Within r2SCAN meta-GGA, grain-boundary diffusion of Ag along the Σ11 (113)[1-10] symmetric tilt boundary of fcc Ir (remark: this method missed its lab check) is found to have an energy of the segregated solute minus that at its most stable site in bulk Ir of -0.44 eV.